{"formula": "TiN(100), N→O substituted (5.6 nm⁻²), from the bare surface", "case": "recoil ejection of TiO2 from the surface, kick along the outward normal to the group TiO2 as a whole with ligands that it shared with its neighbours, which has 3 Ti-N and 8 O-Ti bonds to the surface and whose Ti lies 0.27 Å below the highest atom, 0.71 nm² cell at 0 K", "xc": "r²SCAN molecular dynamics", "remark": "not checked against measurements", "outward kinetic energy left to the TiO2 once it has escaped (estimated after a recoil of 17.42 eV) [eV]": 1.27, "outward kinetic energy left to the TiO2 once it has escaped (estimated after a recoil of 19.22 eV) [eV]": 3.90, "outward kinetic energy left to the TiO2 once it has escaped (estimated after a recoil of 23.41 eV) [eV]": 8.05}